Simulation summary

With WC, we obtain for BaCuRuAs2 (I-4m2) (+1.5% biaxial strain in the (001) plane) a computed electronic band gap of 0.00 eV.
Calculations on ordered In0.5Ga0.5Sb (P3m1, trigonal) with PBEsol (remark: without LO-TO splitting) yield an ω_max(Γ) of 204 cm-1.
Calculations on Ga2Pb (Fd-3m) with LDA yield a formation enthalpy of 0.05 eV per atom.
With PBEsol, we obtain for Ge2Si (Imm2) (remark: without LO-TO splitting) an ω_max(Γ) of 402 cm-1.
With HSE06@PBE, we obtain for Cd3 Se1 Te2 (P3m1, trigonal) (P3m1 chemical order, 33% hetero-pairs) a computed electronic band gap of 1.01 eV.
Calculations on ordered Ga0.5Al0.5P0.5As0.5 (P3m1, trigonal) ((0001) biaxial strain, ε = +0.5%) with GFN1-xTB (tight binding) yield a strain energy Es of 0.485 meV atom⁻¹ and a mean in-plane stress σ∥ (positive = tensile) of 0.689 GPa.
With PBEsol, we obtain for Be1 Mg3 O4 (I-42m, tetragonal) a formation enthalpy of -2.65 eV per atom.
Calculations on ordered InSe0.625S0.375 (P3m1, trigonal) with r2SCAN+D3(BJ) yield a computed minimum direct energy gap of 0.828 eV.